Compound, Symmetry, System, Theory, Remark, Result
BaAg2GaSn, "P4/nmm, no. 129", "substitutional Mg on the Sn site (Mg(Sn)), 25% Mg-doped", r²SCAN+SOC, doubtful, density of states within about 0.4 eV of the Fermi level 0.454 states/eV per atom
ZrPd6Si4, "P-6m2, no. 187", -, HSE06, -, density of states within about 0.4 eV of the Fermi level 0.314 states/eV per atom
ScCu2Si, Cmcm, "neutral Cu vacancy, 32-atom cell", PBEsol, -, density of states within about 0.4 eV of the Fermi level 0.461 states/eV per atom
Hf3NbCN2, "I4mm, no. 107", -, HSE06, -, density of states within about 0.4 eV of the Fermi level 0.334 states/eV per atom
MgSc7Rh2Ag6, "I4mm, no. 107", -, PBEsol, -, density of states within about 0.4 eV of the Fermi level 0.815 states/eV per atom; energy of mixing from Sc4RhAg3 and Mg4RhAg3 in the P4/mmm structure 4.526 meV/atom
ScHf5N6, "C2/m, no. 12", "neutral missing Hf atom (V(Hf)) (site 3 of 3), supercell size: 36 atoms", HSE06, -, density of states within about 0.4 eV of the Fermi level 0.177 states/eV per atom
Ag4Zn2Al, "Cmmm, no. 65", "neutral missing Al atom (V(Al)), supercell size: 28 atoms", PBEsol, -, density of states within about 0.4 eV of the Fermi level 0.301 states/eV per atom
Ta2WV3C6, "C2/m, no. 12", "neutral missing vanadium atom (Va(V)) (site 1 of 2), supercell size: 24 atoms", r²SCAN+SOC, -, density of states within about 0.4 eV of the Fermi level 0.426 states/eV per atom
TiVO3, P1, "Pt substituting for Ti (site 3 of 4), 1 in 8", PBEsol, not the ground state; doubtful, density of states within about 0.4 eV of the Fermi level 0.516 states/eV per atom; spin polarisation near the Fermi level 25.74 %; largest spin moment on one atom 1.426 μB
WRh3, "P63/mmc, no. 194", "substitutional Cd on the Rh site (Cd(Rh)), substituted fraction x = 1/18", r²SCAN+rVV10, -, density of states within about 0.4 eV of the Fermi level 0.660 states/eV per atom
BaW4O12, Im-3m, "Sn substituting for W, 1 in 8", OFR2, -, density of states within about 0.4 eV of the Fermi level 0.090 states/eV per atom
TaWSiC3, "Cm, no. 8", -, r²SCAN, -, density of states within about 0.4 eV of the Fermi level 0.359 states/eV per atom; shear modulus (Hill average) 100.6 GPa; Young's modulus (Hill average) 263.7 GPa; Poisson's ratio (Hill average) 0.311; longitudinal speed of sound in a polycrystal 6.185 km/s; transverse speed of sound in a polycrystal 3.239 km/s
Fe6BGe2, "P-62m, no. 189", "neutral missing Fe atom (V(Fe)) (13-fold site), supercell size: 27 atoms", vdW-DF-cx, -, density of states within about 0.4 eV of the Fermi level 0.725 states/eV per atom; spin polarisation near the Fermi level -38.06 %; net spin moment of the cell 33.86 μB; largest spin moment on one atom 2.223 μB
GaBi3, "Pm-3m, no. 221", -, LDA, -, density of states within about 0.4 eV of the Fermi level 0.544 states/eV per atom
MoCo4Pt, "F-43m, no. 216", "substitutional W on the Mo site (W(Mo)), substituted fraction x = 1/4", r²SCAN-L, doubtful, density of states within about 0.4 eV of the Fermi level 1.273 states/eV per atom; spin polarisation near the Fermi level -48.67 %; net spin moment of the cell 19.49 μB; largest spin moment on one atom 1.388 μB
Ag3Au5Al6, Amm2, -, r²SCAN, -, density of states within about 0.4 eV of the Fermi level 0.199 states/eV per atom; energy of mixing from Au4Al3 and Ag4Al3 in the I4/mmm structure -19.35 meV/atom
Ba2PtCu, "R3m, no. 160", "substitutional K on the Ba site (K(Ba)) (site 1 of 2), substituted fraction x = 1/14", PBEsol, -, density of states within about 0.4 eV of the Fermi level 0.704 states/eV per atom
V3Fe, "Pm-3n, no. 223", "substitutional Cr on the Fe site (Cr(Fe)), substituted fraction x = 1/8", HSE12s, -, density of states within about 0.4 eV of the Fermi level 0.603 states/eV per atom
AlB2-type MnB2, "P6/mmm, no. 191", "substitutional Pd on the Mn site (Pd(Mn)), substituted fraction x = 1/8", HISS, not the ground state, density of states within about 0.4 eV of the Fermi level 0.221 states/eV per atom; spin polarisation near the Fermi level 41.81 %; net spin moment of the cell 27.74 μB; largest spin moment on one atom 4.047 μB
Bi3TeSe3, "P21/m, no. 11", "substitutional Mo on the Bi site (Mo(Bi)) (next to 4 Se and 2 Te), substituted fraction x = 1/12", PBEsol, -, density of states within about 0.4 eV of the Fermi level 0.408 states/eV per atom; spin polarisation near the Fermi level 6.39 %; net spin moment of the cell 2.473 μB; largest spin moment on one atom 1.592 μB
ZrTi3Pt4Si4, "Pm, no. 6", -, HSE06, -, density of states within about 0.4 eV of the Fermi level 0.203 states/eV per atom
MgZr4Cu, "P4/mmm, no. 123", -, BLYP, -, density of states within about 0.4 eV of the Fermi level 0.881 states/eV per atom
MgNi6AsP3, "Amm2, no. 38", -, r²SCAN-L, -, density of states within about 0.4 eV of the Fermi level 0.534 states/eV per atom
A15 Mo3Sn, -, -, optB86b-vdW, -, density of states within about 0.4 eV of the Fermi level 0.592 states/eV per atom